## Pt segregant at the N-terminated Cu(111)/WC-type TaN(0001) coincidence interface, preferred site, area per solute 0.66 nm², surface cell ratio 4:3, relative rotation 30°, residual TaN strain -0.6% / -0.6%
r2SCAN meta-GGA results
remark: an idealized interface, with no sites tried inside the TaN
nearest Cu neighbor distance of the Pt solute: 2.56 Å
Bader charge of solute Pt: -0.73 e
magnetic moment of the Pt solute (Hirshfeld): 0.00 μB
Voronoi volume V<sub>V</sub> of solute Pt: 12.2 Å^3